With r2SCAN+U, we obtain for As2 Fe3 O16 (space group P$\bar{1}$) a largest spin moment within a sphere of 3.84 μB.

With r²SCAN, we obtain for Ru1 Si1 U1 (space group Pnma) a largest spin moment within a sphere of 2.03 μB and a best other order less best altermagnet of -8.0 meV per magnetic atom.

With r²SCAN, we obtain for Fe1 Ir5 Sc6 (space group Immm) a largest spin moment within a sphere of 2.41 μB.